DFT results

Pd3 S1 (space group Cmcm, No. 63) was studied in DFT (PBEsol), where its electronic density of states near the Fermi level (within about 0.4 eV) equals 0.540 states/eV per atom. P at the O position (P_O) (site 1 of 5) in O11 Sr4 Ti4 (space group Pmm2, No. 25) (substitution level 1/22) was studied in HSE06 hybrid DFT, where its electronic density of states near the Fermi level (within about 0.4 eV) equals 0.099 states/eV per atom, its DOS spin polarization near E_F equals 88.52 %, its total spin magnetic moment of the cell equals 3 Bohr magnetons and its largest single-site spin moment (m_max) equals 0.575 Bohr magnetons. Within DFT-LDA, As1 Sc4 Te4 (space group C2/m, No. 12) is found to have an electronic density of states near the Fermi level (within about 0.4 eV) of 0.362 states/eV per atom. Within WC, Mg at the Ti position (Mg_Ti) in Co1 Si1 Ti1 (space group P-62m, No. 189) (16.7% Mg-doped) is found to have an electronic density of states near the Fermi level (within about 0.4 eV) of 0.681 states/eV per atom. Within HSEsol, neutral Xe at an interstitial site (Xe_i) in Au1 Ca2 Ge4 Ir3 (space group P-4m2, No. 115) (supercell size: 30 atoms) is found to have an electronic density of states near the Fermi level (within about 0.4 eV) of 0.334 states/eV per atom. Within r²SCAN-L, a neutral S-on-C antisite (S_C) (next to 6 Zr) in C1 Hf1 S1 Zr1 (space group P-3m1, No. 164) (supercell size: 32 atoms) is found to have an electronic density of states near the Fermi level (within about 0.4 eV) of 0.279 states/eV per atom. Au substituting for Cu (site 5 of 5) in PtCu5 (space group Cm) (1 in 30) was studied in DFT-LDA, where its electronic density of states near the Fermi level (within about 0.4 eV) equals 0.370 states/eV per atom. Ta at the Zr position (Ta_Zr) (next to 6 Hf and 6 Zr) in Hf1 Zr2 (space group P-62m, No. 189) (25% Ta-doped) was studied in HISS, where its electronic density of states near the Fermi level (within about 0.4 eV) equals 0.798 states/eV per atom. Within r²SCAN+SOC, La2Pt2Ge3 (space group P21/m) is found to have an electronic density of states near the Fermi level (within about 0.4 eV) of 0.388 states/eV per atom. Within HSE06 hybrid DFT, a neutral Au vacancy defect (v_Au) in Au1 In1 (space group P21/m, No. 11) (supercell size: 24 atoms) is found to have an electronic density of states near the Fermi level (within about 0.4 eV) of 0.287 states/eV per atom. In1 N2 Ti3 (space group P63/mmc, No. 194) was studied in r²SCAN+D3(BJ)+SOC, where its electronic density of states near the Fermi level (within about 0.4 eV) equals 0.501 states/eV per atom. Within HSE06 hybrid DFT, a neutral Cr vacancy (site 3 of 3) in Ti3Cr3CN5 (space group P3m1) (48-atom cell) (remark: not the ground state) is found to have an electronic density of states near the Fermi level (within about 0.4 eV) of 0.175 states/eV per atom, a DOS spin polarization near E_F of 3.99 %, a total spin magnetic moment of the cell of 30.05 Bohr magnetons and a largest single-site spin moment (m_max) of 2.643 Bohr magnetons.